With HSE06, we obtain for Ca_{Hf} in m-hafnium oxide (charge -1, spin 1/2, about C1 symmetry, nucleus: O with 3 Hf at 2.04 to 2.19 Å, 2.74 Å from the atom with the most spin) (remark: this charge is never the stable one) a smallest-magnitude principal value of the ¹⁷O hyperfine tensor of -1.34 MHz, a ¹⁷O A-tensor eigenvalue of intermediate magnitude of -1.75 MHz, a ¹⁷O A-tensor eigenvalue of largest magnitude of -24.8 MHz and a core contribution to the ¹⁷O Fermi contact term of 6.42 MHz.